Simulation summary

1. SnGe7C4 [P3m1], -0.5% uniaxial strain along [11-20]: PET-MAD-S 1.6 (machine-learned potential) lowest zone-centre optic mode frequency (negative when imaginary) 51.33 cm⁻¹
2. RbHS (rubidium bisulfide) [Cmcm], (001) in-plane biaxial strain of -2%: SevenNet-l3i5 (machine-learned potential) cell volume per atom 26.9 A^3/atom